DFT results

Task: estimate the r²SCAN+rVV10 result for a top Zr atom (originally bonded to already come out onto the surface, 6.4 Å from its site, and has 6 F) carrying 1 Cl (the surface has 1 F fewer) on fluorinated m-ZrO2(-111), F areal density 18.0 × 10¹⁴ cm⁻² (1.33 nm² supercell with the surface rebuilt) (remark: the surface has many rebuilt forms, and lower ones may exist; the surface is metastable, as it has a lower form).
Answer: Bader charge of the Zr atom 2.74 e, outward displacement of the Zr atom 0.00 Å, shortest Zr–surface bond length 2.20 Å and residual coordination number of the Zr atom to the surface 3

Q: What does DFT-r2SCAN give for Zr on Li's site in ferroelectric LiNbO3 (space group R3c)?
A: The Q_Bader(Zr), q = +3 is 2.67 e.

Q: What does r²SCAN+rVV10 give for a top Zr atom (originally bonded to 6 F) carrying 1 Br (the surface has 1 F fewer) on ZrF4 (β polymorph), (100) surface (periodic surface cell, 1.54 nm² in area)?
A: The Bader charge of the Zr atom is 2.75 e, the outward displacement of the Zr atom is 0.00 Å, the shortest Zr–surface bond length is 2.01 Å and the residual coordination number of the Zr atom to the surface is 5.

Q: What does r²SCAN+rVV10 give for a top Zr atom (originally bonded to 6 F) carrying 3 Br (the surface has 3 F fewer) on ZrF4 (β polymorph), (-111) surface (periodic surface cell, 1.80 nm² in area) (remark: a state may be metastable)?
A: The Bader charge of the Zr atom is 2.58 e, the net Bader charge of all ligands is -1.67 e, the outward displacement of the Zr atom is 0.27 Å, the shortest Zr–surface bond length is 2.07 Å and the residual coordination number of the Zr atom to the surface is 3.

Task: estimate the r²SCAN+rVV10 result for a Zr-on-Sn substitution (Zr(Sn)) in alpha-tin monoxide.
Answer: Q_Bader(Zr), q = +1 2.11 e